First-principles data

elementary step CF₂C(O)CC(CF₃)O* + * → CF₃C(O)CC(CF)O* + F* on Cu(111); rev-vdW-DF2; C–F distance in the transition state, breaking bond: 2.04 Å; modulus of the imaginary harmonic frequency of the transition structure on a rigid slab: 212 cm-1; Bader charge on the adsorbate in the transition state (net): -1.61 e; change in forward activation energy on including zero-point energy: -0.07 eV